According to TASK, interstitial F near the interface of amorphous HfO2 on amorphous InGa3Zn2O8 (5.4 Å into the amorphous InGa3Zn2O8 from interface 1, bonded to 1 Ga at charge +1, bonded to 2 Zn at charge -1) (remark: one site in one model; the glass itself may hold the carrier; includes a wider rearrangement of the stack; involves a charge at which the stack's own anions bond to each other; the defect moves or rebonds away from this site; the same calculation in HSE06 missed its lab check) has a (+1/-1) charge transition level above the VBM of amorphous InGa3Zn2O8 of 0.61 eV.